Calculated properties

At the DFT-r2SCAN level, the (10-11) surface of Ti3Bi2 [R-3m] (ending in Bi over Ti) shows a surface relaxation Δz of the outer Bi atoms (relative to the slab center, outward positive) of 0.02 Å.
At the r²SCAN+rVV10 level, orthorhombic BaDyCuTe3 (011) [Cmcm] (outermost layer Cu, subsurface Te) shows a surface relaxation Δz of the outer Cu atoms (relative to the slab center, outward positive) of -0.62 Å.
At the DFT-r2SCAN level, the (001) surface of VAuGa [P4/nmm] (ending in Au over Ga) shows a surface relaxation Δz of the outer Au atoms (relative to the slab center, outward positive) of -0.08 Å.
According to DFT-r2SCAN, the (101) surface of Ba4CaMg [P4/mmm] (ending in Ba over Ba and CaMg) has a surface relaxation Δz of the outer Ba atoms (relative to the slab center, outward positive) of -0.08 Å.
At the DFT-r2SCAN level, monoclinic Sr2Ca(BO3)2 (20-1) [C2/m] (outermost layer O, subsurface B) shows a surface relaxation Δz of the outer O atoms (relative to the slab center, outward positive) of -0.90 Å.
At the DFT-r2SCAN level, chalcopyrite BeSiP2 (110) (outermost layer BeSiP2, subsurface BeSiP2) shows a surface relaxation Δz of the outer Be atoms (relative to the slab center, outward positive) of -0.39 Å and a surface relaxation Δz of the outer Si atoms (relative to the slab center, outward positive) of -0.41 Å.
At the r²SCAN+rVV10 level, orthorhombic Rb2SiAs2 (130) [Ibam] (outermost layer Rb, subsurface As and As) shows a surface relaxation Δz of the outer Rb atoms (relative to the slab center, outward positive) of -0.04 Å.
At the DFT-r2SCAN level, tetragonal LaRh2Si2 (001) [I4/mmm] (outermost layer half a plane of La, subsurface Si) shows a surface relaxation Δz of the outer La atoms (relative to the slab center, outward positive) of -0.28 Å.
According to DFT-r2SCAN, monoclinic Zr2V2C3 (001) [C2/m] (outermost layer V, subsurface C) has a surface relaxation Δz of the outer V atoms (relative to the slab center, outward positive) of -0.09 Å.
According to r²SCAN+rVV10, the (001) surface plane of tetragonal V3O6(AsO4) [P-4m2] (outermost layer 5 O, subsurface V) has a surface relaxation Δz of the outer O atoms (relative to the slab center, outward positive) of 0.03 Å.
At the DFT-r2SCAN level, cubic Ca6NbO8 (111) [Fm-3m] (outermost layer half a plane of Ca, subsurface O) shows a surface relaxation Δz of the outer Ca atoms (relative to the slab center, outward positive) of -0.12 Å.
According to DFT-r2SCAN, monoclinic Cu2MgV2O8 (001) [P2_1/c] (outermost layer O, subsurface Mg) has a surface relaxation Δz of the outer O atoms (relative to the slab center, outward positive) of -0.15 Å.